Calculated properties

- a-InGaZnO4, O atom (bonded to 2 In, 1 Ga and 1 Zn; 2.79 Å from the defect) at an O vacancy (charge 0; the missing O was bonded to 1 In and 2 Zn; nearest metals Zn at 1.9 Å, In at 1.9 Å, Zn at 2.3 Å, Ga at 2.8 Å and Ga at 3.0 Å): r²SCAN (remark: such values missed their lab check; a learned potential made the glass) ¹⁷O QCC (C_Q) -1.68 MHz, EFG asymmetry parameter η 0.70